{"formula": "rhombohedral Ti2NiMgO6", "sg": "R-3", "xc": "r²SCAN+U", "density [g/cm³]": 4.48, "energy above the lowest-energy combination of other phases [meV per atom]": 0}
{"formula": "Ac2NiHfO6", "sg": "P21/c", "xc": "r²SCAN", "density [g/cm³]": 9.63, "energy above the lowest-energy combination of other phases [meV per atom]": -11, "cohesive energy (E_coh) [eV per atom]": 6.76, "density of states at the Fermi level [per eV per atom]": 0.00}
{"formula": "triclinic Na6Si2O7", "sg": "P1", "xc": "r²SCAN", "density [g/cm³]": 2.65, "energy above the lowest-energy combination of other phases [meV per atom]": 63, "cohesive energy (E_coh) [eV per atom]": 4.70}
{"formula": "Tl3(SO4)F", "sg": "Fm-3m", "xc": "HSE06", "calculated E_g [eV]": 3.53}
{"formula": "monoclinic Sr2Ru3O10H", "sg": "Cm", "xc": "r²SCAN", "volume [A^3/atom]": 12.3}
{"formula": "monoclinic VCaSiO5", "sg": "C2/c", "xc": "r²SCAN+U", "calculated E_g [eV]": 0.89}
{"formula": "cubic SnCsCl3", "sg": "Pm-3m", "xc": "r²SCAN", "density [g/cm³]": 3.45, "energy above the lowest-energy combination of other phases [meV per atom]": 27, "cohesive energy (E_coh) [eV per atom]": 3.20, "measured": "SnCsCl3 (monoclinic, P21/c): density = 3.45 g/cm³ (single crystal, directly measured density)"}
{"formula": "tetragonal MoNbSr2O6", "sg": "I4/m", "xc": "r²SCAN", "density [g/cm³]": 5.89, "cohesive energy (E_coh) [eV per atom]": 6.19}
{"formula": "monoclinic Zr2BaF10", "sg": "C2/c", "xc": "PBE0", "formation energy per atom [eV per atom]": -3.99}
{"formula": "rhombohedral AlN9", "sg": "R-3", "xc": "r²SCAN", "high-frequency dielectric constant ε_∞ (r2SCAN)": 2.19}
{"formula": "tetragonal Pa2GeAsTe2", "sg": "P42/mmc", "xc": "r²SCAN", "magnetization M [Bohr magnetons per atom]": 0.00}
{"formula": "triclinic RuB2P6", "sg": "P1", "xc": "r²SCAN", "density [g/cm³]": 4.11, "energy above the lowest-energy combination of other phases [meV per atom]": 151, "cohesive energy (E_coh) [eV per atom]": 4.69}
{"formula": "hexagonal SnGa5Ba5", "sg": "P-6m2", "xc": "r²SCAN", "volume [A^3/atom]": 31.4}
{"formula": "tetragonal TlInC2N4", "sg": "I-42d", "xc": "r²SCAN+rVV10", "formation energy per atom [eV per atom]": 0.05}
{"formula": "Pr5CuBi3", "sg": "P63/mcm", "xc": "r²SCAN", "B_0 [GPa]": 58}
{"formula": "Sr3Cu2Fe2O5Se2", "sg": "I4/mmm", "xc": "r²SCAN", "calculated E_g [eV]": 0.60}